Calculations on N on O's site next to interstitial H in θ-Al2O3 (space group C2/m) (charge -1, spin 1/2, on the O site with 3 Al at a mean 1.83 Å, about Cs symmetry, nucleus: Al with 4 O at 1.78 to 1.84 Å, 2.18 Å from the atom with the most spin, mean of 2 alike) with DD-PBE0 on HSE06 geometries (remark: this charge is never the stable one) yield a ²⁷Al nuclear quadrupole coupling constant (NQCC) of 3.70 MHz and a ∫(ρ↑ − ρ↓) dV over the atom's Voronoi cell of 0.141 electrons.
Calculations on Hf on Al's site next to Zn on Al's site in wurtzite AlN (space group P63mc) (charge -1, spin 1/2, about Cs symmetry, nucleus: Al with 4 N at 1.89 to 1.93 Å, 2.99 Å from the atom with the most spin, mean of 2 alike) with DD-PBE0 on HSE06 geometries yield a ²⁷Al nuclear quadrupole coupling constant (NQCC) of -1.42 MHz and a ∫(ρ↑ − ρ↓) dV over the atom's Voronoi cell of 0.121 electrons.